Computed values

DFT (r2SCAN) run on a-GaZnO (Ga:Zn = 1:5), O atom (bonded to 1 Ga and 3 Zn; 3.12 Å from the defect) at an O vacancy holding one H (charge +1; as H on metal; the missing O was bonded to 1 Ga and 3 Zn; nearest metals Zn at 1.7 Å, Zn at 2.1 Å, Zn at 2.2 Å, Ga at 3.0 Å and Zn at 3.4 Å) (remark: not checked against measurements; a learned potential made the glass; without the cell's charged background, about 0.2 eV higher per unit of positive charge; with the core hole its sign may differ) finished: O 1s BE shift (initial state only) vs. mean O BE of the defect-free film = 0.61 eV, defect-induced initial-state shift in the O 1s binding energy of the same atom = 0.00 eV
r2SCAN+rVV10 run on bare Si(100), with buckled dimers (p(2×2)), band of the rock of CH3 bonded to Si (the 3rd highest in wavenumber of 3 such; one mode per cell) at the reacting site after the step SiMe3(NMe2) → SiMe3* + NMe2*, 1.2 nm² cell (remark: the product may have lower forms) finished: harmonic wavenumber = 676 cm⁻¹, harmonic frequency of the deuterated isotopologue (D replacing H) = 508 cm⁻¹
ωB97M-V/SMD//B3LYP-D4 run on the second transition state in the aqueous cleavage of the Si-C bond of Si(OH)F2-CH2SiH3 (a cluster model of SiC or SiCO) by OH⁻ with N(CH3)4⁺, 3 further explicit waters, etchant at 1 mol/L, its parts already together, associative path; at this point: Si-C breaks and H transfer finished: Si-C WBO (bond to leaving group) = 0.17, IAO partial charge of the central Si = 2.00 e, intrinsic atomic orbital (IAO) charge of the departing carbon = -1.20 e
harmonic transition-state theory on optB88-vdW//rev-vdW-DF2 run on reaction RuCp(CO)* → Ru(CO)* + (Cp)* on Ru(10-15) (remark: the same calculation in rev-vdW-DF2 missed its lab check on barriers; an adsorbate's ring lies on the surface, and has nearly left its metal) finished: log10 of the rate constant of the forward reaction in s⁻¹ at 200 °C = 5.7, log10 of the rate constant of the forward reaction in s⁻¹ at 300 °C = 7.0, log10 of the rate constant of the forward reaction in s⁻¹ at 400 °C = 8.0